formula; symmetry; system; theory; ZT_max (n-type, T = 600 K, κ_ph scaled from 300 K)
SrGeSe₂; No. 14; temperature: 600, bands: hse06, carriers: electrons, doping: 19; derived from AMSET without the carriers' screening of phonons (r²SCAN's bands fitted to HSE06's, with spin-orbit coupling), and from the phonons' Boltzmann equation (r²SCAN+rVV10); 0.317